| Compound | Space group | Functional | ΔH_mix relative to PbSn2ZnS4 (Cm) and PbSn2ZnSe4 (Cm) [meV/atom] |
|---|---|---|---|
| ZnSn2PbSe2S2 | Cm, no. 8 | PBEsol0+SOC | 6.243 |